Formula  Symmetry  System  Theory  Remark  Result
loss of N(CH$_3$)$_3$ from surface-bound AlH(N(CH$_3$)$_3$), giving AlH* + N(CH$_3$)$_3$*, on Al/Sc-terminated Al$_3$Sc(111)  -  -  harmonic transition-state theory on r2SCAN+rVV10//rev-vdW-DF2  the same calculation in rev-vdW-DF2 missed its lab check on barriers  log10 of the forward rate constant in s⁻¹ (200 °C) 7.4; log10 of the forward rate constant in s⁻¹ (300 °C) 8.5; log10 of the forward rate constant in s⁻¹ (400 °C) 9.2; log10 of the backward rate constant in s⁻¹ (300 °C, per site at unit coverages) 7.8
CH$_3$C(CH$_2$)N(ads) → CH$_2$C(CH$_2$)N(ads) + H(ads) on Si-terminated NiSi$_2$(111)  -  -  optB88-vdW//rev-vdW-DF2  not checked against measurements  reaction energy (each species adsorbed separately) -0.03 eV
(2×1)-reconstructed Si(100) surface with each dimer atom capped by a single Cl  -  etch step (*Si)2(*SiCl)SiCl + MeOH(g) → (*Si)2(*SiCl)Si(OCH3) + HCl(g) (MeOH replacing Cl), cell area 1.18 nm²  transition-state theory on HSE06-D3(BJ)//r2SCAN+rVV10  r2SCAN+rVV10 missed its lab check on barriers  log10 of the rate of crossing the barrier in s⁻¹ (from the gas at 1 Torr, per free site, 25 °C) -7.8; log10 of the rate of crossing the barrier in s⁻¹ (from the gas at 1 Torr, per free site, 250 °C) -4.0; log10 of the rate of crossing the barrier in s⁻¹ (from the gas at 1 Torr, per free site, 600 °C) -1.9; log10 of the rate constant of crossing the barrier in s⁻¹ (from the adsorbed state, 25 °C) -0.6; log10 of the rate constant of crossing the barrier in s⁻¹ (from the adsorbed state, 250 °C) 4.0
SiO$_2$(101) (α-cristobalite, single SiOH: 4.9 nm⁻²)  -  C atom (in C12H34N4Zr; bonded to 3 H and C; C-C 1.53 Å; one of 3 alike) of reacted Zr(NEtMe)4 (turned into C12H34N4Zr (with H2 from the slab, on O)), coverage = 0.61/nm2  HSE06 ΔSCF on r2SCAN+rVV10 geometries  not checked against measurements; other products may be lower  core-level C 1s binding-energy shift (relative to C bonded to 3 H and C in gaseous Zr(NEtMe)4) 1.01 eV
gas-phase ion-pair formation e⁻ + Si(nPr)Cl → SiCl⁻ + nPr⁺ (rearranged) + e⁻  -  -  CCSD(T)//ωB97X-D3(BJ)  not checked against measurements  thermochemical threshold energy at 0 K 9.03 eV
isolated slab with 5 metal-atom layers built from bulk ferroelectric Pca21 Hf$_{0.5}$Zr$_{0.5}$O$_2$ in the (111) orientation  -  polar axis [001], Hf planes alternating with Zr planes, O → 2 F substitution at a coverage of 1 per 45 Å² on each surface  r2SCAN+rVV10  not checked against measurements  mean bond length of F bound to 1 cation (at the polarization's negative face) 1.90 Å; mean Bader charge of F bound to 1 cation (at the polarization's negative face) -0.68 e; mean bond length of F bound to 2 cations (at the polarization's negative face) 2.16 Å; mean Bader charge of F bound to 2 cations (at the polarization's negative face) -0.77 e; mean bond length of O bound to 2 cations (at the polarization's negative face) 1.98 Å; mean Bader charge of O bound to 2 cations (at the polarization's negative face) -1.24 e
gas-phase reaction SiF3(NEtMe) → SiF3(NHMe) + C2H4  -  -  PBE0-D3(BJ)  not checked against measurements  reaction enthalpy at 298 K 90.5 kJ/mol; reaction entropy at 298 K and 1 bar 169 J/(mol K)
amorphous organosilicate dielectric (SiCOH) with a CH$_2$ bridge fraction of 0.25 (model composition Si$_{32}$C$_{16}$O$_{48}$H$_{32}$)  -  reaction Si-C + NH3 → Si-NH2 + H-C of one molecule with one Si-C bond, attack at the Si of one SiO1C3 unit, 1.88 Å bond picked for low saddle-point energy, leaving C attached to 2 H and 2 Si at 103°, 112° and 120° to this bond  r2SCAN+rVV10  this method missed its lab check on reaction energies; the glass is a bond-switching model  reaction energy (from the free gas and the empty glass, negative if favourable) -0.40 eV
bare (111) face of copper  -  reaction Hf(OtBu)4 → C16H35HfO4* + H* (by C-H scission; Hf(OtBu)4 = tetrakis(tert-butoxo)hafnium) at a full inhibitor layer of aniline (bound by aniline → C6H6N* + ½ H2; 5.4 per nm²), 1.48 nm² surface unit cell, gas-phase pressure of 10 Pa  transition-state theory on optB88-vdW//r2SCAN+rVV10  not checked against measurements; a surface atom is drawn up, over an unknown barrier; from a constrained structure, not a true saddle; the final products' energy is unknown; with estimated vibrations  log10 of the net rate per site in s⁻¹, ignoring competing reactions (150 °C) -32.2; log10 of the net rate per site in s⁻¹, ignoring competing reactions (250 °C) -27.1; log10 of the net rate per site in s⁻¹, ignoring competing reactions (350 °C) -23.6
gas-phase reaction Al(CH3)ClI → AlI + CH3Cl  -  -  optB88-vdW//PBE0-D3(BJ)  not checked against measurements  reaction enthalpy at 298 K 269.9 kJ/mol
β-lithium aluminide  -  -  r²SCAN  not checked against measurements  share of the Fermi surface area (closed hole pockets) 46 %; share of the Fermi surface area (closed electron pockets) 54 %
(010)-oriented β-Ga$_2$O$_3$ with a hydroxylated surface, 5.8 terminal and 5.8 bridge-bonded OH per nm²  -  reaction O-H* + GaEt3 → O-GaEt2* + C2H6 (first ligand exchange), 1.37 nm² supercell  ωB97M-V//r2SCAN+rVV10  not checked against measurements  adsorption energy before reaction (negative if bound) -1.32 eV; reaction energy (from the separated reactants to the separated products) -1.81 eV; reaction energy (from the separated reactants to the separated products, at the best site found) -2.25 eV; reaction energy (from the separated reactants to the adsorbed products, before desorption) -2.12 eV; desorption energy of the gaseous product 0.31 eV
adsorbate-free TiN(100) paired with non-crystalline SiO$_2$ bearing 4.1 OH per square nanometre  -  initial uptake of RuO4 after the inhibitor trimethoxy(propyl)silane (100 Pa; a full layer wherever it stays), precursor supplied at 10 Pa  transition-state theory on r2SCAN+rVV10 (no better than guessing on published processes)  this method missed its lab check on sticking probabilities; first steps on ideal surfaces, not a film's selectivity; one patch of a glass that a learned potential made; the limits are for a further step that takes 1 s or no time; the slab has a lower form; this approach missed its lab check on selectivity; uptake on TiN(100) may be too high  lower limit of log10 of the uptake rate on TiN(100) over that on SiO2 (150 °C) 11.3; lower limit of log10 of the uptake rate on TiN(100) over that on SiO2 (250 °C) 10.0; lower limit of log10 of the uptake rate on TiN(100) over that on SiO2 (350 °C) 9.1; upper limit of log10 of the uptake rate on TiN(100) over that on SiO2 (150 °C) 23.4; upper limit of log10 of the uptake rate on TiN(100) over that on SiO2 (250 °C) 22.0; upper limit of log10 of the uptake rate on TiN(100) over that on SiO2 (350 °C) 21.1
reaction of F⁻ with the Ge(GeH$_3$)(OH)$_2$–H cluster model of Ge that breaks the Ge–H bond in water  -  explicit solvation by 3 further H2O, 1 mol dm⁻³ etchant, by an associative mechanism  ωB97M-V/C-PCM//B3LYP-D4  this method missed its lab check; ωB97M-V's barriers for Ge and SiGe are far above those from measured etch rates  Gibbs energy barrier at 25 °C (largest rise from the reactants or any minimum reached first) 138.6 kJ/mol; log10 of the Eyring rate per bond in s⁻¹ (25 °C, 1 mol/L of etchant) -11.5
disordered RuO$_2$ layer on Ru(0001), with 3.8 OH per nm² (a model of ruthenium's native oxide)  -  reaction [C4H9S]* + Ru(tmm)(CO)3 → [C4H9S]Ru(tmm)(CO)2* + CO (Ru(tmm)(CO)3 = tricarbonyl(trimethylenemethane)ruthenium) at a full inhibitor layer of butanethiol (bound by BuSH + OH* → C4H9S* + H2O; 3.8 per nm²), less one molecule per cell,, surface cell area 1.57 nm²  rev-vdW-DF2//r2SCAN+rVV10  not checked against measurements; its electronic state is in doubt; one patch of a glass that a learned potential made; the reference layer relaxed to a lower form  reaction energy (from the separated reactants to the adsorbed products) 0.84 eV; reaction energy (from the separated reactants to the separated products) 1.07 eV
4H-silicon carbide  -  $\mathrm{W_{i}}$, 4H polytype, charge +3, spin 1/2, about Cs symmetry, nucleus: C with 4 Si at 1.83 to 1.90 Å, 3.94 Å from the atom with the most spin, mean of 2 alike  HSE  -  principal ¹³C hyperfine value (smallest in size) 12.7 MHz; principal ¹³C hyperfine value (middle in size) 12.7 MHz; principal ¹³C hyperfine value (largest in size) 18.0 MHz; core-polarization part of the isotropic ¹³C hyperfine coupling -1.47 MHz
thermal atomic layer deposition of Mo on Mo(110) from Mo(C$_6$H$_6$)(CO)$_3$ and NH$_3$, with Mo(C$_6$H$_6$)(CO)$_3$ dosed first  -  doses: 10 Pa for 2 s then 100 Pa for 10 s, with 5 s purges  a mean-field microkinetic model on rev-vdW-DF2 (worse than guessing on published processes)  this model missed its lab check; the model has no sink for the precursor's carbon, so any that stays limits growth; no growth of Mo, with solid C favoured; that may be false, as this functional puts deposition too far uphill; not yet steady  net Mo growth per cycle (200 °C) 0.0069 atoms/nm²; net Mo growth per cycle (300 °C) 0.00 atoms/nm²
Ru(chd)(CO)3 adsorbed on Ru(10-15)  -  chd: 1,3-cyclohexadiene  optB88-vdW//rev-vdW-DF2  the same calculation in rev-vdW-DF2 missed its lab check on binding energies; some starts fell apart, so it may be short-lived  harmonic free energy of adsorption at 10 Pa (200 °C) -2.19 eV; harmonic free energy of adsorption at 10 Pa (300 °C) -1.84 eV; harmonic free energy of adsorption at 10 Pa (400 °C) -1.50 eV
gas-phase dissociative electron attachment e⁻ + SiEtF → SiF + C2H5⁻  -  -  CCSD(T)//ωB97X-D3(BJ)  not checked against measurements  thermochemical threshold energy at 0 K 3.25 eV
reaction AlCpI* → Al(Cp)* + I* on Al/Rh-terminated RhAl(110)  -  -  RPBE//rev-vdW-DF2  this method puts whole depositions too far uphill  reaction energy (each species adsorbed separately) -1.05 eV
gaseous SiOClBr  -  name: bromochlorooxosilicon  ωB97X-D3(BJ)  -  Hirshfeld charge on the Si atom 0.50 e; Hirshfeld charge on the O atom -0.45 e; Hirshfeld charge on the Cl atom -0.04 e; Hirshfeld charge on the Br atom -0.01 e
phosphosilicate glass (P/Si molar ratio 0.125, simulated as Si$_{32}$P$_4$O$_{74}$)  -  reaction P-O + H2O → P-OH + H-O of one molecule with one P-O bond, reacted state of one typical bond of 1.57 Å, first shell of 4 O around the attacked P and 1 P + 1 Si around the departing O, whose bond angle is 132°  r2SCAN+rVV10  the glass is a bond-switching model  Bader charge of the attacked P 3.76 e; Bader charge of the leaving O -1.48 e; Bader charge of the molecule's O -1.42 e; Bader charge of the transferred H 0.67 e
fluorinated monoclinic HfO$_2$($\bar{1}$11) surface (18.3 F/nm²)  -  C atom (bonded to O and Mo; one of 6 alike) of intact adsorbed Mo(CO)6, coverage = 0.76/nm2  HSE06 ΔSCF on r2SCAN+rVV10 geometries  not checked against measurements; the surface is metastable, as it has a lower form; a bond of the surface opens  core-level C 1s binding-energy shift (relative to C bonded to O and Mo in gaseous hexacarbonylmolybdenum) -0.09 eV
adsorbate-free TiN(100) paired with non-crystalline Al$_2$O$_3$ bearing 7.2 OH per square nanometre  -  initial uptake of tricarbonyl(cycloheptatriene)molybdenum after the inhibitor butanal (100 Pa; a layer with a one-molecule gap in each cell wherever it stays), precursor supplied at 10 Pa  transition-state theory on rev-vdW-DF2//r2SCAN+rVV10 (no better than guessing on published processes)  this method missed its lab check on sticking probabilities; first steps on ideal surfaces, not a film's selectivity; one patch of a glass that a learned potential made; the slab has a lower form; this approach missed its lab check on selectivity; uptake on Al2O3 is rough; uptake on TiN(100) is rough  log10 of the uptake rate on TiN(100) over that on Al2O3 (350 °C) -10.3
the gas-phase reaction RuO4 + SiCl(OSiH3)3 → RuO3(OSi(OSiH3)3)Cl  -  second reactant: a molecular model of a chloride; surface modeled: silica  r2SCAN-D4//ωB97X-D3(BJ)  not checked against measurements  activation enthalpy at 298 K (from separated reactants, singlet path) 115.5 kJ/mol
amorphous Si3N4 with 4.3 NH2 and 4.3 NH per nm²  -  reaction N-H* + Hf(NMe2)4 → N-Hf(NMe2)3* + HNMe2 (Hf(NMe2)4 = tetrakis(dimethylamido)hafnium) at a full inhibitor layer of dichlorodimethylsilane (bound by SiMe2Cl2 + H* → SiC2H6Cl* + HCl; 2.6 per nm²), less one molecule per cell,, 1.16 nm² cell, gas at 10 Pa  transition-state theory on optB88-vdW//r2SCAN+rVV10  not checked against measurements; its edge-sharing tetrahedra may be unusually reactive; one patch of a glass that a learned potential made; the slab has a lower form; with estimated vibrations  Arrhenius activation energy of the reaction from the adsorbed state (250 °C) 0.99 eV; log10 of the rate constant of the reaction from the adsorbed state in s⁻¹ (250 °C) -0.4; log10 of the reverse rate constant in s⁻¹ (250 °C) 3.5; log10 of the reaction probability per collision (250 °C) -9.7
aqueous [Ru(C3H3NS)(H2O)5]³⁺  -  octahedral, doublet, ligand bound by 1 ring N; ligand, in any protonation state: thiazole  ωB97M-V/SMD//B3LYP-D4 with no outer waters  -  HOMO energy -10.226 eV; LUMO energy (may be a diffuse state) -2.012 eV; continuum solvation energy -1814.2 kJ/mol; dipole moment (about the center of mass) 15.50 D
gas-phase dissociative electron attachment e⁻ + TaO(OMe) → TaO⁻ + OCH3  -  -  r2SCAN-D4//ωB97X-D3(BJ)  not checked against measurements  thermochemical threshold energy at 0 K 3.76 eV
gas-phase reaction SnH2Et2 → SnH2Et + Et  -  -  a collision-limit estimate on CCSD(T)//PBE0-D3(BJ)  not checked against measurements  log10 of an upper bound on the high-pressure rate constant in s⁻¹ (200 °C) -10.1; log10 of an upper bound on the high-pressure rate constant in s⁻¹ (300 °C) -4.9; log10 of an upper bound on the high-pressure rate constant in s⁻¹ (400 °C) -1.2
wurtzite Al0.75Sc0.25N with Ge on 6.25% of the cation sites and compensating vacancies on 2.08% of the cation sites  -  stress-free, one quasi-random Al32Sc12Ge3N48 cell, uniform polarization reversal through the layered hexagonal structure  LDA  not checked against measurements  switching barrier 97.8 meV per formula unit; energy of the reversed state relative to the start, with the dopants left in place 3.9 meV per formula unit; spontaneous polarization (half the charge switched along c) 116.2 μC/cm²
rutile (001) TiO$_2$/GeO$_2$ SL  -  sublayers of 2 and 2 cation planes, respectively, stress-free P$\bar{4}$21m structure  r2SCAN+rVV10  not checked against measurements  effective coordination number of Ge 6; largest displacement of Ge from its ideal site 0.02 Å; largest displacement of O from its ideal site 0.05 Å
InGaZnO4  P2/m  Al on Ga's site next to N on O's site, with its cations ordered, in its lowest form at each charge  r²SCAN  the pair may not be bound; its two charges lie on unlike sites or axes; not checked against measurements  transition level above valence band (0/-1) 1.40 eV; pressure coefficient of the transition level's height above the valence band (0/-1) -5 meV/GPa; pressure coefficient of the transition level's depth below the conduction band (0/-1) 25 meV/GPa